Simulation summary

## perovskite potassium trifluoronickelate (No. 221)
r2SCAN+U, quasi-harmonic to first order results
αV/3 (300 K, r2SCAN+U): 14.7 ppm/°C
mean αL (r²SCAN+U, 300–1000 K): 16.4 ppm/°C
thermodynamic Grüneisen parameter at room temperature from r2SCAN with a Hubbard U correction: 1.34
product of volumetric thermal expansion coefficient and isothermal bulk modulus at room temperature (r2SCAN+U): 3.77 MPa/K
measured: linear thermal expansion coefficient = 18.1 10⁻⁶/K (cubic, single crystal, 295.6 K, from smoothed lattice parameters, X-ray lattice parameter), Grüneisen parameter = 1.386 (cubic perovskite, 298 K, thermodynamic, from expansion, bulk modulus and heat capacity)